Simulation summary

| Compound | Case | Functional | Remark | Result |
|---|---|---|---|---|
| TiN(111), with a full layer of O in the places of the next N, and H on one O in three | N atom (in N2, which has no bond to the surface; bonded to N; accepting an H bond from O; one of 2 alike) of reacted N2O (split into N2 (with no bond to the surface) and O (on Ti)), coverage 1.08 per nm² | RPBE ΔSCF on r²SCAN+rVV10 geometries | its lab check passed, but had no case like this; an idealized termination; other products may be lower; a charge-transfer final state, so the main line may lie higher | core-level N 1s binding energy (from the Fermi level, calibrated to one measured line) 400.47 eV; core-level N 1s binding-energy shift (relative to the substrate's own line) 3.25 eV |
| bare Ru(0001) | N atom (in C8H24N4Ta; bonded to 2 C and Ta) of the adsorbed product of the step Ta(NMe2)5 → Ta(NMe2)4* + NMe2*, coverage 0.99 per nm² | r²SCAN ΔSCF on r²SCAN+rVV10 geometries | its lab check passed, but had no case like this; the product may have lower forms; the hole is probably overscreened in this small cell; a charge-transfer final state, so the main line may lie higher | core-level N 1s binding energy (from the Fermi level, calibrated to one measured line) 398.23 eV |
| β-Si₃N₄(0001) (6.0 NH₂/nm², 6.0 NH/nm²) | surface N atom (bonded to 3 Si; 1.2 Å below the surface's top heavy atom; one of 3 alike) | HSE06 ΔSCF on r²SCAN+rVV10 geometries | its lab check passed, but had no case like this | core-level N 1s binding energy (from the vacuum level, calibrated to one measured line) 400.61 eV; core-level N 1s binding-energy shift (relative to the substrate's own line) 0.17 eV |
| α-cristobalite SiO2(101) with 4.9 single silanols per nm² | N atom (in C8H26N4Zr; bonded to 2 C and Zr; one of 2 alike) of reacted Zr(NMe2)4 (turned into C8H26N4Zr (with H2 from the slab, on O)), coverage 0.61 per nm² | HSE06 ΔSCF on r²SCAN+rVV10 geometries | its lab check passed, but had no case like this; other products may be lower | core-level N 1s binding energy (from the vacuum level of the adsorbate-free surface, calibrated to one measured line) 403.47 eV |
| OH-terminated m-HfO₂(1̄11) (terminal OH: 2.3 nm⁻², bridging OH: 2.3 nm⁻²) | N atom (in C2H7N, which has no bond to the surface; bonded to H and 2 C; donating an H bond to O) of reacted Zr(NMe2)4 (split into C6H18N3Zr (on Hf and O) and C2H7N (with H from the slab, with no bond to the surface)), adsorption density 0.76 nm⁻² | r²SCAN ΔSCF on r²SCAN+rVV10 geometries | its lab check passed, but had no case like this; other products may be lower | core-level N 1s binding energy (from the vacuum level of the adsorbate-free surface, calibrated to one measured line) 403.81 eV |
| AlN(10-10), with one NH2 on each top Al and one H on each top N | surface N atom (bonded to 3 Al, and to Al of the adsorbate; 1.6 Å below the adsorbate-free surface's top heavy atom) beside the adsorbed product of the step N-H* + N-AlMe2* → (N)2AlMe* + CH4 (earlier: AlMe3 monomer binds at N-H and loses Me as CH4), coverage 1.08 per nm² | r²SCAN ΔSCF on r²SCAN+rVV10 geometries | its lab check passed, but had no case like this; the product may have lower forms | core-level N 1s binding energy (from the vacuum level of the adsorbate-free surface, calibrated to one measured line) 400.99 eV; core-level N 1s binding-energy shift (relative to the substrate's own line) 0.12 eV; initial-state part of the N 1s shift (relative to the substrate's own line) 0.15 eV; final-state (screening) part of the N 1s shift (relative to the substrate's own line) -0.03 eV |
| hydroxylated α-Al₂O₃(0001) slab carrying 15.3 bridging OH groups per square nanometer of surface | N atom (bonded to 2 C and Zr; accepting an H bond from O; one of 4 alike) of intact adsorbed Zr(NEtMe)4, adsorption density 0.73 nm⁻² | r²SCAN ΔSCF on r²SCAN+rVV10 geometries | its lab check passed, but had no case like this | core-level N 1s binding energy (from the vacuum level of the adsorbate-free surface, calibrated to one measured line) 401.86 eV |